DFT results

r2SCAN meta-GGA run on YScCTe (space group P63mc), (11-20) surface, 5.5 Å film finished: surface energy γ = 1.14 J/m^2